Relaxed structures from a DFT study of Mg on Ga's site at the Ga core of the 90° Shockley partial in GaSb (F-43m)

They can include metastable forms and reference structures, such as a clean host or a free molecule. Learned potentials proposed many of the starting structures, and made any amorphous part.

The defect in the dipole's cell (Ga287MgSb288, charge +1), relaxed in r2SCAN:
576
Lattice="21.2393 -21.3152 0.0118 23.7565 21.3152 -0.032 0 0 17.3492" pbc="T T T"
Sb 22.128 -18.209 0.018
Ga 24.604 -17.31 0.016
Sb 24.49 -14.654 0.011
Sb 16.975 -14.645 0.012
Ga 19.485 -13.757 0.014
Sb 11.879 -11.103 0.021
Sb 19.445 -11.095 0.007
Sb 26.92 -11.079 -0.002
Ga 21.953 -10.212 0.004
Sb 21.985 -7.551 0
Ga 24.491 -6.657 -0.003
Ga 31.916 -6.699 0.013
Ga 9.318 -6.618 0.016
Sb 24.611 -3.995 -0.007
Sb 31.965 -4.049 0.01
Sb 9.242 -3.949 0.021
Ga 4.159 -3.101 0.024
Ga 1.241 0.448 0.041
Ga 15.484 0.699 0.002
Sb 8.274 3.13 -0.007
Sb 22.851 3.107 -0.013
Sb 38.351 3.058 0.006
Ga 25.379 4.018 -0.011
Ga 40.848 4.011 -0.008
Sb 33.096 6.601 0.022
Sb 18.05 6.687 -0.006
Sb 25.498 6.674 -0.007
Ga 35.628 7.517 -0.006
Ga 20.544 7.561 -0.01
Ga 28.023 7.553 -0.001
Sb 13.128 10.198 -0.013
Sb 20.569 10.208 -0.003
Sb 28.066 10.217 -0.003
Ga 15.611 11.057 0.023
Ga 23.059 11.108 -0.01
Ga 30.585 11.103 0.012
Sb 23.025 13.764 -0.011
Sb 30.566 13.775 -0.003
Ga 18.057 14.577 -0.016
Ga 25.519 14.658 -0.011
Sb 25.418 17.315 -0.015
Ga 20.405 18.182 -0.015
Sb 3.791 -0.447 0.109
Ga 8.734 0.466 0.082
Ga 33.074 3.909 0.066
Sb 15.585 13.69 0.065
Ga 34.465 -3.261 0.184
Sb 34.984 -0.683 0.688
Sb 37.619 -0.656 1.92
Ga 11.958 0.721 2.006
Ga 13.172 -6.619 2.123
Sb 13.229 -3.938 2.069
Ga 15.828 -3.122 2.131
Sb 31.105 -0.497 2.115
Sb 23.734 -0.447 2.136
Ga 18.826 0.454 2.145
Ga 26.284 0.465 2.083
Ga 42.515 0.468 2.142
Sb 26.634 3.11 2.143
Sb 11.767 3.32 2.131
Ga 7.03 4.066 2.136
Ga 9.393 7.635 2.127
Ga 24.124 18.192 2.149
Sb 18.391 -18.197 2.18
Ga 20.881 -17.297 2.184
Sb 20.754 -14.646 2.178
Sb 28.182 -14.612 2.162
Ga 15.658 -13.806 2.18
Ga 23.246 -13.759 2.175
Sb 15.651 -11.118 2.173
Sb 23.202 -11.103 2.169
Sb 30.616 -11.063 2.157
Ga 33.122 -10.274 2.161
Ga 10.619 -10.182 2.196
Ga 18.176 -10.223 2.179
Ga 25.69 -10.205 2.169
Sb 33.113 -7.652 2.163
Sb 25.715 -7.552 2.163
Sb 10.626 -7.487 2.186
Sb 18.215 -7.55 2.181
Ga 20.742 -6.669 2.17
Ga 28.206 -6.668 2.158
Sb 5.468 -3.963 2.201
Sb 20.869 -4.004 2.172
Sb 28.302 -4.013 2.156
Ga 38.005 -3.269 2.166
Ga 30.798 -3.153 2.182
Ga 23.396 -3.096 2.158
Ga 7.978 -3.016 2.222
Sb 16.27 -0.469 2.204
Sb 4.6 3.103 2.178
Sb 19.122 3.102 2.157
Ga 36.936 3.854 2.166
Ga 21.635 4.002 2.153
Ga 29.207 3.969 2.155
Ga 14.273 4.103 2.186
Sb 29.293 6.642 2.159
Sb 36.884 6.562 2.156
Sb 14.33 6.73 2.164
Sb 21.755 6.657 2.16
Ga 16.829 7.549 2.171
Ga 31.839 7.499 2.204
Ga 24.258 7.565 2.161
Sb 16.845 10.184 2.185
Sb 24.303 10.223 2.162
Sb 31.864 10.193 2.179
Ga 19.324 11.081 2.167
Ga 26.81 11.118 2.163
Sb 19.288 13.728 2.167
Sb 26.792 13.782 2.161
Ga 21.763 14.632 2.159
Ga 29.302 14.686 2.169
Sb 21.655 17.285 2.15
Sb 23.777 20.849 2.16
Ga 35.588 -6.81 2.274
Ga 5.106 0.462 2.252
Sb 34.288 3.008 2.289
Sb 35.561 -4.181 2.372
Sb 7.72 -0.343 2.398
Ga 33.551 0.443 2.605
Sb 12.681 -0.469 4.204
Sb 41.223 -0.47 4.242
Ga 38.652 0.448 4.2
Ga 29.875 0.45 4.234
Sb 16.972 -14.661 4.342
Sb 24.478 -14.656 4.348
Ga 19.482 -13.77 4.343
Ga 26.951 -13.761 4.346
Sb 19.449 -11.11 4.339
Sb 26.902 -11.116 4.338
Ga 14.398 -10.191 4.34
Ga 21.956 -10.222 4.337
Ga 29.377 -10.232 4.333
Sb 21.992 -7.562 4.331
Sb 29.376 -7.604 4.332
Sb 14.417 -7.501 4.325
Ga 31.879 -6.844 4.332
Ga 24.492 -6.659 4.328
Ga 16.958 -6.63 4.344
Sb 31.882 -4.228 4.327
Sb 24.611 -4.003 4.321
Ga 12.038 -3.088 4.282
Ga 19.62 -3.096 4.331
Ga 27.114 -3.103 4.319
Sb 3.768 -0.454 4.349
Sb 27.388 -0.451 4.29
Ga 1.253 0.457 4.326
Ga 22.513 0.457 4.318
Sb 15.439 3.127 4.322
Sb 22.857 3.105 4.317
Sb 38.319 3.091 4.32
Ga 17.938 3.999 4.335
Ga 25.388 4.009 4.311
Ga 40.844 3.997 4.307
Sb 18.03 6.647 4.339
Sb 25.509 6.671 4.321
Sb 10.627 6.811 4.296
Ga 20.523 7.538 4.329
Ga 35.63 7.495 4.337
Ga 13.121 7.606 4.338
Ga 28.035 7.56 4.322
Sb 13.118 10.228 4.337
Sb 20.559 10.187 4.33
Sb 28.084 10.232 4.326
Ga 23.046 11.095 4.331
Ga 30.608 11.133 4.338
Sb 23.012 13.75 4.328
Sb 30.613 13.821 4.332
Ga 18.054 14.596 4.344
Ga 25.504 14.642 4.326
Sb 25.39 17.297 4.319
Ga 20.41 18.196 4.313
Sb 22.129 -18.206 4.352
Ga 24.603 -17.305 4.359
Sb 11.881 -11.122 4.357
Ga 9.381 -6.528 4.366
Sb 39.217 -4.073 4.359
Sb 17.048 -3.95 4.354
Sb 9.38 -3.817 4.373
Ga 4.118 -3.114 4.354
Sb 19.946 -0.444 4.365
Ga 15.163 0.486 4.41
Sb 30.434 3.064 4.351
Sb 8.175 3.24 4.357
Ga 10.6 4.205 4.356
Sb 33.09 6.588 4.405
Ga 15.618 11.037 4.364
Sb 15.603 13.662 4.404
Ga 34.292 -3.286 4.538
Ga 33.057 3.893 4.464
Ga 8.797 0.679 4.701
Sb 33.806 -0.693 5.061
Ga 11.014 0.67 5.861
Sb 31.155 -0.666 6.254
Sb 37.673 -0.505 6.437
Ga 42.486 0.45 6.414
Sb 11.798 3.165 6.431
Sb 18.36 -18.21 6.514
Ga 20.857 -17.313 6.519
Sb 20.738 -14.658 6.517
Sb 28.174 -14.605 6.534
Ga 15.709 -13.764 6.514
Ga 23.231 -13.77 6.518
Sb 15.681 -11.097 6.499
Sb 23.188 -11.114 6.511
Sb 30.618 -11.073 6.505
Ga 10.622 -10.187 6.526
Ga 18.198 -10.21 6.504
Ga 25.674 -10.216 6.503
Ga 33.114 -10.248 6.521
Sb 25.696 -7.567 6.501
Sb 33.109 -7.622 6.527
Sb 10.631 -7.492 6.53
Sb 18.234 -7.546 6.494
Ga 20.756 -6.665 6.495
Ga 28.185 -6.698 6.501
Ga 13.17 -6.594 6.514
Sb 28.252 -4.057 6.498
Sb 5.42 -4.009 6.516
Sb 20.881 -4.005 6.484
Sb 13.219 -3.902 6.526
Ga 30.743 -3.266 6.474
Ga 37.966 -3.17 6.509
Ga 7.909 -3.052 6.525
Ga 23.406 -3.1 6.487
Ga 15.811 -3.03 6.548
Sb 23.739 -0.45 6.477
Ga 26.25 0.482 6.47
Sb 4.577 3.114 6.528
Sb 19.131 3.091 6.502
Sb 26.611 3.123 6.491
Ga 14.279 4.032 6.5
Ga 21.64 3.993 6.488
Ga 29.164 4.005 6.488
Ga 37.042 3.981 6.527
Sb 36.952 6.648 6.504
Sb 14.321 6.673 6.49
Sb 21.755 6.651 6.495
Sb 29.276 6.667 6.501
Ga 16.812 7.533 6.512
Ga 24.259 7.549 6.491
Ga 31.816 7.537 6.54
Ga 9.401 7.614 6.488
Sb 16.84 10.172 6.53
Sb 24.298 10.207 6.496
Sb 31.856 10.217 6.516
Ga 19.324 11.061 6.5
Ga 26.804 11.094 6.496
Sb 19.298 13.704 6.497
Sb 26.772 13.755 6.493
Ga 21.762 14.641 6.495
Ga 29.278 14.647 6.496
Sb 21.655 17.298 6.487
Ga 24.127 18.202 6.487
Sb 23.79 20.863 6.454
Ga 35.596 -6.8 6.578
Sb 35.568 -4.17 6.645
Sb 7.325 -0.432 6.599
Ga 18.701 0.45 6.556
Ga 4.842 0.453 6.564
Sb 34.52 3.058 6.634
Ga 7.015 4.074 6.555
Sb 16.111 -0.368 6.711
Ga 35.244 0.488 6.943
Sb 11.002 -0.436 8.298
Ga 30.135 0.454 8.533
Sb 14.455 -7.55 8.647
Ga 11.698 -3.029 8.584
Sb 20.041 -0.47 8.638
Sb 27.548 -0.45 8.575
Sb 41.398 -0.468 8.633
Ga 38.912 0.431 8.558
Ga 22.544 0.461 8.634
Sb 30.469 3.094 8.63
Ga 10.67 4.098 8.624
Sb 10.635 6.725 8.634
Sb 22.11 -18.211 8.693
Ga 24.58 -17.306 8.703
Sb 24.479 -14.65 8.688
Sb 16.976 -14.649 8.691
Ga 19.485 -13.761 8.69
Ga 26.941 -13.71 8.687
Sb 11.881 -11.109 8.699
Sb 19.447 -11.099 8.681
Sb 26.913 -11.069 8.677
Ga 14.41 -10.223 8.67
Ga 21.954 -10.212 8.679
Ga 29.399 -10.186 8.669
Sb 21.986 -7.551 8.672
Sb 29.42 -7.546 8.673
Ga 16.987 -6.664 8.666
Ga 24.491 -6.655 8.671
Ga 31.915 -6.695 8.687
Ga 9.298 -6.64 8.696
Sb 39.211 -4.1 8.654
Sb 9.201 -3.977 8.7
Sb 17.114 -4.001 8.657
Sb 24.611 -3.993 8.663
Sb 31.966 -4.046 8.685
Ga 4.136 -3.111 8.698
Ga 19.662 -3.116 8.659
Ga 27.119 -3.089 8.661
Ga 1.201 0.445 8.7
Sb 8.252 3.115 8.684
Sb 22.857 3.107 8.66
Sb 38.352 3.057 8.681
Sb 15.525 3.241 8.675
Ga 33.072 3.907 8.741
Ga 25.38 4.016 8.661
Ga 40.85 4.008 8.669
Ga 17.998 4.068 8.665
Sb 33.095 6.599 8.697
Sb 18.067 6.696 8.675
Sb 25.498 6.67 8.667
Ga 28.021 7.547 8.673
Ga 35.628 7.512 8.67
Ga 13.118 7.567 8.658
Ga 20.552 7.571 8.666
Sb 13.12 10.191 8.66
Sb 20.573 10.215 8.673
Sb 28.06 10.209 8.672
Ga 15.605 11.052 8.698
Ga 23.06 11.109 8.665
Ga 30.578 11.09 8.688
Sb 15.583 13.686 8.739
Sb 23.02 13.762 8.664
Sb 30.549 13.758 8.674
Ga 18.055 14.576 8.658
Ga 25.511 14.652 8.664
Sb 25.4 17.306 8.658
Ga 20.408 18.182 8.66
Sb 3.728 -0.461 8.758
Ga 8.528 0.432 8.773
Ga 34.467 -3.259 8.86
Ga 14.947 0.679 8.948
Sb 34.987 -0.682 9.367
Ga 12.68 0.656 9.982
Sb 37.625 -0.657 10.595
Sb 13.238 -3.895 10.683
Sb 11.879 3.135 10.737
Sb 28.18 -14.614 10.832
Sb 23.199 -11.102 10.847
Sb 30.619 -11.084 10.826
Ga 33.117 -10.273 10.832
Ga 25.686 -10.2 10.849
Sb 33.111 -7.651 10.836
Sb 18.219 -7.556 10.847
Sb 25.712 -7.547 10.841
Ga 20.743 -6.67 10.843
Ga 28.202 -6.659 10.837
Ga 13.177 -6.577 10.763
Sb 20.873 -4.007 10.839
Sb 28.298 -4.005 10.832
Ga 38.006 -3.27 10.842
Ga 23.398 -3.096 10.83
Ga 15.854 -3.05 10.792
Sb 31.098 -0.494 10.789
Sb 16.445 -0.435 10.822
Sb 23.755 -0.447 10.795
Ga 18.926 0.453 10.821
Ga 26.295 0.467 10.751
Ga 42.527 0.466 10.827
Sb 4.591 3.105 10.85
Sb 19.154 3.107 10.831
Sb 26.636 3.113 10.819
Ga 36.935 3.852 10.843
Ga 21.649 4.008 10.831
Ga 29.207 3.971 10.83
Ga 7.028 4.066 10.828
Ga 14.278 4.15 10.804
Sb 29.294 6.644 10.834
Sb 36.884 6.561 10.832
Sb 21.764 6.661 10.833
Sb 14.35 6.759 10.841
Ga 9.403 7.606 10.792
Ga 16.842 7.569 10.843
Ga 24.262 7.565 10.836
Sb 24.302 10.222 10.837
Ga 19.331 11.092 10.842
Ga 26.806 11.112 10.839
Sb 19.293 13.737 10.842
Sb 26.78 13.771 10.837
Ga 21.767 14.638 10.836
Ga 29.286 14.67 10.846
Sb 21.658 17.29 10.828
Ga 24.127 18.195 10.83
Sb 18.389 -18.2 10.861
Ga 20.877 -17.3 10.866
Sb 20.752 -14.647 10.857
Ga 15.658 -13.808 10.859
Ga 23.243 -13.758 10.857
Sb 15.652 -11.121 10.852
Ga 10.621 -10.172 10.87
Ga 18.177 -10.227 10.851
Sb 10.635 -7.475 10.857
Ga 35.587 -6.811 10.948
Sb 5.44 -3.986 10.875
Ga 30.795 -3.152 10.857
Ga 7.941 -3.044 10.904
Ga 5.003 0.453 10.908
Ga 31.84 7.502 10.879
Sb 16.854 10.198 10.86
Sb 31.866 10.196 10.854
Sb 23.796 20.855 10.854
Sb 35.562 -4.182 11.048
Sb 7.545 -0.4 11.047
Sb 34.286 3.008 10.964
Ga 33.546 0.443 11.279
Sb 12.69 -0.39 12.459
Ga 12.105 -2.969 12.887
Sb 41.231 -0.468 12.925
Ga 15.152 0.433 12.926
Ga 38.657 0.448 12.878
Ga 29.871 0.451 12.912
Sb 15.439 3.104 12.942
Ga 10.646 4.094 12.937
Sb 10.646 6.73 12.931
Sb 22.132 -18.21 13.034
Ga 24.606 -17.312 13.035
Sb 16.971 -14.66 13.022
Sb 24.483 -14.661 13.025
Ga 19.482 -13.769 13.022
Ga 26.957 -13.765 13.018
Sb 11.881 -11.114 13.03
Sb 19.447 -11.108 13.016
Sb 26.903 -11.119 13.012
Ga 14.393 -10.17 13.009
Ga 21.954 -10.22 13.015
Ga 29.38 -10.239 12.998
Sb 21.988 -7.56 13.008
Sb 29.376 -7.609 13.003
Sb 14.409 -7.475 12.98
Ga 31.878 -6.845 13.006
Ga 24.489 -6.656 13.007
Ga 16.96 -6.638 13.007
Ga 9.39 -6.487 13.027
Sb 31.88 -4.229 13.001
Sb 39.219 -4.071 13.036
Sb 17.059 -3.968 12.997
Sb 24.608 -3.999 12.998
Sb 9.427 -3.775 13.028
Ga 4.125 -3.11 13.038
Ga 19.631 -3.103 13.003
Ga 27.111 -3.098 12.998
Sb 20.054 -0.459 13.014
Sb 27.381 -0.446 12.971
Ga 1.276 0.455 13.034
Ga 22.584 0.459 12.998
Sb 22.87 3.111 12.996
Sb 30.433 3.066 13.028
Sb 38.319 3.091 12.996
Sb 8.2 3.158 12.989
Ga 17.92 3.996 12.986
Ga 25.397 4.015 12.992
Ga 40.844 3.997 12.988
Sb 18.038 6.647 13.006
Sb 25.516 6.677 12.998
Ga 20.527 7.54 12.999
Ga 35.629 7.501 13.011
Ga 13.11 7.615 12.995
Ga 28.04 7.566 12.998
Sb 13.113 10.234 13.009
Sb 20.563 10.19 13.004
Sb 28.089 10.238 13.001
Ga 15.616 11.039 13.035
Ga 23.049 11.098 13.006
Ga 30.613 11.147 13.012
Sb 23.015 13.753 13.005
Sb 30.624 13.836 13.003
Ga 18.055 14.598 13.02
Ga 25.506 14.646 13.004
Sb 25.396 17.301 13
Ga 20.413 18.198 12.991
Sb 3.796 -0.449 13.078
Ga 33.056 3.896 13.139
Sb 33.09 6.592 13.08
Sb 15.603 13.663 13.078
Ga 34.29 -3.287 13.213
Ga 8.884 0.547 13.163
Sb 33.8 -0.693 13.735
Mg 11.176 0.641 14.465
Sb 31.151 -0.668 14.931
Ga 30.742 -3.268 15.149
Sb 37.667 -0.506 15.109
Ga 42.495 0.452 15.101
Sb 11.82 3.232 15.12
Ga 14.26 4.092 15.066
Sb 14.343 6.717 15.146
Ga 9.421 7.59 15.113
Sb 18.364 -18.209 15.193
Ga 20.862 -17.313 15.198
Sb 20.741 -14.657 15.195
Sb 28.194 -14.623 15.195
Ga 15.705 -13.752 15.188
Ga 23.236 -13.772 15.192
Sb 15.674 -11.082 15.172
Sb 23.19 -11.115 15.186
Sb 30.626 -11.091 15.161
Ga 10.624 -10.171 15.197
Ga 18.195 -10.207 15.181
Ga 25.677 -10.219 15.177
Ga 33.114 -10.248 15.195
Sb 25.695 -7.569 15.177
Sb 33.108 -7.623 15.202
Sb 10.634 -7.472 15.192
Sb 18.229 -7.544 15.169
Ga 20.752 -6.666 15.174
Ga 28.186 -6.702 15.173
Ga 13.166 -6.554 15.17
Sb 28.251 -4.06 15.172
Sb 5.453 -3.988 15.193
Sb 20.881 -4.006 15.164
Sb 13.203 -3.856 15.177
Ga 37.964 -3.17 15.184
Ga 15.816 -3.109 15.2
Ga 23.407 -3.098 15.169
Ga 7.951 -3.031 15.189
Sb 16.25 -0.458 15.151
Sb 23.75 -0.45 15.179
Ga 18.816 0.457 15.171
Ga 26.259 0.484 15.163
Sb 4.609 3.11 15.195
Sb 19.124 3.104 15.16
Sb 26.615 3.126 15.172
Ga 21.641 4.001 15.163
Ga 29.168 4.009 15.167
Ga 37.041 3.984 15.202
Ga 7.057 4.054 15.17
Sb 21.758 6.657 15.168
Sb 29.28 6.672 15.177
Sb 36.951 6.651 15.178
Ga 31.818 7.545 15.215
Ga 16.83 7.558 15.17
Ga 24.263 7.556 15.167
Sb 16.85 10.19 15.202
Sb 24.304 10.214 15.171
Sb 31.86 10.226 15.19
Ga 19.333 11.071 15.172
Ga 26.811 11.105 15.171
Sb 19.304 13.713 15.173
Sb 26.785 13.767 15.169
Ga 21.768 14.647 15.171
Ga 29.292 14.666 15.167
Sb 21.662 17.303 15.165
Ga 24.134 18.207 15.167
Sb 23.803 20.867 15.151
Ga 35.595 -6.8 15.252
Sb 35.567 -4.171 15.32
Sb 7.47 -0.401 15.266
Ga 4.951 0.457 15.284
Sb 34.519 3.06 15.308
Ga 35.238 0.488 15.615
Sb 11.402 -0.401 17.118
Ga 38.903 0.432 17.231
Ga 30.139 0.453 17.213
Ga 10.653 4.186 17.246
Ga 26.957 -13.722 17.347
Ga 14.404 -10.207 17.344
Ga 29.405 -10.198 17.329
Sb 29.423 -7.555 17.341
Sb 14.439 -7.527 17.316
Ga 16.981 -6.673 17.346
Sb 39.21 -4.1 17.329
Sb 17.112 -4.008 17.337
Ga 19.662 -3.119 17.339
Ga 27.121 -3.093 17.337
Ga 11.764 -3.037 17.336
Sb 20.008 -0.469 17.332
Sb 27.553 -0.453 17.261
Sb 41.386 -0.469 17.305
Ga 22.527 0.461 17.328
Sb 30.472 3.094 17.306
Sb 15.434 3.294 17.308
Ga 17.977 4.049 17.333
Sb 10.631 6.79 17.313
Ga 13.129 7.574 17.321
